First-principles data

* marcasite-type iron diselenide (Pnnm, #58), +2.4% strain along [010], no Poisson relaxation: PET-OMat-S (machine-learned potential) ΔE vs. the undeformed cell 7.980 meV atom⁻¹, uniaxial stress σ (positive in tension) 6.783 GPa
* Hf₂MoCN₂ (P3̄m1, #164): TPSS (remark: doubtful: it includes the strain energy of another functional's geometry) formation energy from the elements -1.07 eV atom⁻¹